crystal	space group	case	method	remark	result
O vacancy near the interface of a SiO2 layer on the polar faces of GaN	-	3.0 Å into the amorphous SiO2 from interface 1, the Ga face, (0001), of GaN against SiO2, total charge +1, reaction: Si-H-Si → Si-Si + H on a nearby anion	HSE06 + transition-state theory with a kT/h prefactor	one path at one site in one model; not checked against measurements	log10(kf/s⁻¹) with zero-point energy correction at 125 °C -14.2; log10(kf/s⁻¹) with zero-point energy correction at 400 °C -2.9
amorphous SiOCN (hydrogen content 11 at.%, cell composition Si40O40N18C10H14)	-	reaction Si-O + CH3OH → Si-OCH3 + H-O of one molecule with one Si-O bond, at one 1.68 Å bond picked for a low product, with the attacked Si bonded to 2 O, 1 N and 1 C, and the leaving O to 2 Si at an angle of 153° to the bond, before the molecule comes	r²SCAN+rVV10	the glass is a bond-switching model	QTAIM charge of the attacked Si center 3.04 e; partial charge (Bader) on the leaving O -1.63 e
3C-SiC	F-43m	C on Si's site next to C on Si's site, 3C polytype, charge +1, spin 1/2, about Cs symmetry, nucleus: C with 1 C at 1.57 Å and 2 Si at 1.90 Å, with the most spin	r²SCAN on HSE06 geometries	-	integrated spin magnetization in the atom's Voronoi volume 0.673 electrons
monoclinic hafnium oxide	-	point defect Pd_Hf, charge -1, spin 1/2, about C1 symmetry, nucleus: Hf with 7 O at 1.99 to 2.30 Å, 3.92 Å from the atom with the most spin	PBEsol on HSE06 geometries	-	integrated spin magnetization in the atom's Voronoi volume 0.012 electrons
bare Ir(111) slab	-	surface Ir atom (bonded to H and 9 Ir, and to Si of the adsorbate; 0.2 Å above the adsorbate-free surface's top heavy atom) beside reacted SiH2(NHtBu)2 (split into C8H20N2Si (on Ir) and 2 × H (on Ir)), coverage 0.63 per nm²	r²SCAN ΔSCF on r²SCAN+rVV10 geometries	its lab check passed, but had no case like this; other products may be lower	binding energy of the Ir 4f7/2 photoemission line (zero at the Fermi level, calibrated using one measured line) 60.60 eV; Ir 4f7/2 relative binding energy (substrate line set to zero) -0.21 eV; Ir 4f7/2 core-level shift excluding final-state screening, relative to the same line of the substrate -0.47 eV; ΔBE_final(Ir 4f7/2) vs. substrate peak 0.26 eV
GaN (gallium nitride)	-	nearest-neighbor In_Ga–V_Ga pair, charge -1, spin 1, about Cs symmetry, nucleus: Ga with 4 N at 1.92 to 1.95 Å, 1.92 Å from the atom with the most spin, mean of 2 alike	PBEsol on HSE06 geometries	the isotropic part lacks core polarization	⁶⁹Ga isotropic hyperfine coupling -40.9 MHz; b(⁶⁹Ga) (axial hf term, A∥ = a + 2b) 0.65 MHz
overall reaction WBr5(g) + (5/3) Al(CH3)3(g) → W(s) + (5/3) AlBr3(g) + (5/2) C2H6(g)	-	-	CCSD(T) with measured sublimation enthalpies	-	reaction enthalpy ΔH at T = 298 K -6.26 eV
H_fcc/Ru(0001) at θ_H = 1	-	Cl atom (bonded to In; one of 3 alike) of intact adsorbed InCl3, coverage 0.99 per nm²	r²SCAN on r²SCAN+rVV10 geometries	-	atoms-in-molecules (AIM) charge on Cl in the ground state -0.58 e; Cl Bader charge (core-hole state, incl. hole charge) 0.06 e; ΔN_Bader of the adsorbate (core-hole state minus ground state, overestimates charge transfer) 0.48